| crystal | symmetry | case | functional | calculated band gap [eV] |
|---|---|---|---|---|
| HfPtS4 | P1 | at 1.5 GPa | LDA | 0.69 |
| hexagonal Ag$_3$PtGa$_3$Ge$_2$ (silver platinum gallium germanide) | P-62m | - | PBEsol | 0.00 |
| tetragonal intermetallic CoPd$_4$ | I4/m | antiferromagnetic order between adjacent (001) planes | PBEsol | 0.00 |
| monoclinic intermetallic CrWRh$_{10}$ | Cm | - | HSE06 | 0.00 |